Formula & System & Method & Remark & Result \\
\hline
interstitial F beneath the Si-terminated C49-TiSi$_{2}$(021) surface & axes a < c < b, the most weakly bound atom of an adsorbed layer of 9.8 F atoms/nm² (8 per cell), with the others left on the surface, most stable site 2.37 to 4.73 Å deep & rev-vdW-DF2 & the real surface would probably be partly covered by its own adatoms & F vib. freq. (fixed host, min. of 3 modes) 222 cm^-1; frequency ν of the second stiffest of the three localized F modes with the host held fixed 307 cm^-1; highest of the three vibrational frequencies of F (host atoms fixed) 425 cm^-1 \\
subsurface F interstitial at the Sc-terminated ScSi(010) surface & axes c < a < b, the most weakly bound atom of an adsorbed layer of 5.2 F atoms/nm² (3 per cell), with the others left on the surface, most stable site 2.15 to 4.3 Å deep & rev-vdW-DF2 & - & F vib. freq. (fixed host, min. of 3 modes) 313 cm^-1; frequency ν of the second stiffest of the three localized F modes with the host held fixed 315 cm^-1; highest of the three vibrational frequencies of F (host atoms fixed) 335 cm^-1 \\
the transition state for diffusion of F into the stepped Ir(211) surface & the most weakly bound atom of an adsorbed layer of 5.5 F atoms/nm² (4 per cell), with the others left on the surface, between its most stable site on the surface and that up to 2.15 Å deep & rev-vdW-DF2 & the saddle leads to a state with a displaced host atom & wavenumber ν̃ of the lower of two localised F modes across the path in a static lattice 210 cm^-1; higher frequency of the two F modes orthogonal to the reaction coordinate in a rigid host 277 cm^-1 \\
an extra F atom in amorphous Ta4N & in one cell, at the highest saddle of the easiest endless path, with nearby atoms Ta 2.11, Ta 2.15, Ta 2.25, Ta 2.34 Å away & DFT-r2SCAN & a learned potential made the glass; no mode is imaginary here, as the unstable one also moves the host & ω$_{min}$ of the three F vibrational modes in the frozen-host approximation 169 cm^-1; median of the three fluorine vibration frequencies in the frozen-host approximation 297 cm^-1; highest of the three F vibrational frequencies with host atoms fixed 439 cm^-1 \\
excess fluorine atom in a-Ru$_{37}$Ta$_{37}$N$_{26}$ & in one cell, at the highest saddle of the easiest endless path, with nearby atoms Ta 2.09, Ta 2.17, N 2.40 Å away & DFT-r2SCAN & a learned potential made the glass; no mode is imaginary here, as the unstable one also moves the host & ω$_{min}$ of the three F vibrational modes in the frozen-host approximation 261 cm^-1; median of the three fluorine vibration frequencies in the frozen-host approximation 334 cm^-1; highest of the three F vibrational frequencies with host atoms fixed 451 cm^-1 \\
subsurface F interstitial in Al-terminated γ-TiAl(110) & indices of the four-atom cell, the most weakly bound atom of an adsorbed layer of 10.2 F atoms/nm² (7 per cell), with the others left on the surface, most stable site 2.15 to 5 Å deep & rev-vdW-DF2 & - & F vib. freq. (fixed host, min. of 3 modes) 282 cm^-1; frequency ν of the second stiffest of the three localized F modes with the host held fixed 347 cm^-1; highest of the three vibrational frequencies of F (host atoms fixed) 385 cm^-1 \\
TS geometry for migration of atomic fluorine into the IrSi(011) surface terminated by Si & axes b < a < c, the most weakly bound atom of an adsorbed layer of 5.1 F atoms/nm² (4 per cell), with the others left on the surface, between its most stable site on the surface and that up to 2.15 Å deep & rev-vdW-DF2 & - & wavenumber ν̃ of the lower of two localised F modes across the path in a static lattice 178 cm^-1; higher frequency of the two F modes orthogonal to the reaction coordinate in a rigid host 318 cm^-1 \\